Q: What does r2SCAN+rVV10 give for the reaction HBr(g) → HBr(surface, split or whole) on initially bare rutile SnO2(110), after adsorbing 2.3 HBr per nm² (1.29 nm² cell) (remark: not checked against measurements; sensitive to the slab's thickness)?
A: The mean energy change of the reaction on going from zero to this coverage is -2.59 eV and the coverage-averaged reaction energy, 1.6 nm⁻² → this coverage is -2.49 eV.

Task: estimate the r2SCAN+rVV10 result for the reaction O(g) → O(surface) on bare Ta(110) following oxygen adsorption, 1.1 × 10¹⁴ cm⁻² O added (0.92 nm² supercell) (remark: this method missed its lab check).
Answer: mean energy change of the reaction on going from zero to this coverage -8.18 eV